{"formula": "a-SiO2 surface with OH coverage of 4.1 nm⁻²", "case": "etch step (*O)SiF3 + CHF3(g) → *OCHF2 + SiF4(g) (CHF3 breaking the last Si-O back bond; once the site has reacted with 2 HF), Si site with initial Si-F bond lengths of 1.56, 1.57 and 1.57 Å and Si-O of 1.60 Å, cleavage of the 1.60 Å bond, 1.45 nm² surface cell", "xc": "r2SCAN+rVV10", "remark": "one patch of a glass that a learned potential made; one site of one small amorphous model; the surface is metastable, as it has a lower form", "interatomic distance between the newly bonded O and C atoms in the product [Å]": 1.37}